Task: estimate the PBEsol result for orthorhombic Cu5PtSc6 (Cmmm, orthorhombic).
Answer: DOS within ~0.4 eV of EF 0.751 states/eV per atom

Q: What does r2SCAN give for W4ReS9Te (Cm)?
A: The DOS within ~0.4 eV of EF is 0.244 states/eV per atom, the spin polarization around the Fermi energy is 17.60 % and the largest on-site spin moment is 0.620 Bohr magnetons.

Task: estimate the LDA result for substitutional tin on the gallium site (Sn_Ga) (11-fold site) in hexagonal Ga4Mg7 (P-6m2, hexagonal) (1-in-12 replacement) (remark: doubtful: the cell isn't fully relaxed).
Answer: DOS within ~0.4 eV of EF 0.306 states/eV per atom

Q: What does HISS+SOC give for substitutional silicon on the oxygen site (Si_O) (next to 1 Al and 2 W) in orthorhombic AlWO4 (Cmmm, orthorhombic) (doped with 25% silicon)?
A: The DOS within ~0.4 eV of EF is 0.139 states/eV per atom.

Q: What does r²SCAN+D3(BJ)-ATM give for substitutional zirconium on the yttrium site (Zr_Y) in tetragonal Rh4YCaGe4 (P4/mmm, tetragonal) (1-in-4 replacement)?
A: The DOS within ~0.4 eV of EF is 0.394 states/eV per atom.

Q: What does PBEsol give for substitutional nickel on the aluminum site (Ni_Al) (6-fold site) in monoclinic Al7Ag2Y3 (C2/m, monoclinic) (1-in-21 replacement)?
A: The DOS within ~0.4 eV of EF is 0.453 states/eV per atom.

Q: What does mBEEF give for the neutral iridium self-interstitial (Ir_i) in tetragonal Ir2SrSi2 (I4/mmm, tetragonal) (supercell of 25 atoms)?
A: The DOS within ~0.4 eV of EF is 0.245 states/eV per atom.

Q: What does r2SCAN give for substitutional copper on the ruthenium site (Cu_Ru) in tetragonal Ru2LaMgGe2 (P4mm, tetragonal) (1-in-8 replacement)?
A: The DOS within ~0.4 eV of EF is 0.490 states/eV per atom.

Q: What does HISS give for W3Mo4 (I4/mmm)?
A: The DOS within ~0.4 eV of EF is 0.356 states/eV per atom.

Q: What does r2SCAN give for a neutral missing barium atom (v_Ba) in tetragonal In2YBa (P4/mmm, tetragonal) (supercell of 32 atoms)?
A: The DOS within ~0.4 eV of EF is 0.600 states/eV per atom.

Task: estimate the LAK result for I substituting for S (site 1 of 4) in 6R-TaS2 (R3m) (25% I).
Answer: DOS within ~0.4 eV of EF 0.514 states/eV per atom

Q: What does r²SCAN+SOC give for Al substituting for Ga in rock-salt GaTe (Fm-3m) (1 in 27) (remark: doubtful)?
A: The DOS within ~0.4 eV of EF is 0.446 states/eV per atom.

Q: What does r²SCAN+D3(BJ) give for rhombohedral RhSb3S8 (R-3m, rhombohedral)?
A: The DOS within ~0.4 eV of EF is 0.403 states/eV per atom.

Q: What does r2SCAN give for AlTa3C2 MAX phase?
A: The DOS within ~0.4 eV of EF is 0.170 states/eV per atom.

Q: What does BEEF-vdW give for a neutral missing selenium atom (v_Se) (site 1 of 5) in trigonal Pt3ZrSe5Te3 (P3m1, trigonal) (supercell of 36 atoms)?
A: The DOS within ~0.4 eV of EF is 0.371 states/eV per atom.

Task: estimate the r2SCAN result for substitutional germanium on the aluminum site (Ge_Al) (site 2 of 2) in tetragonal Al3CuTi4 (P4/mmm, tetragonal) (1-in-12 replacement).
Answer: DOS within ~0.4 eV of EF 0.809 states/eV per atom